Simulation summary

We ran r²SCAN+rVV10 on MoWS₃Se [P3m1] (remark: doubtful: it includes the strain energy of another functional's geometry) and found that its ΔEf is -0.92 eV atom⁻¹.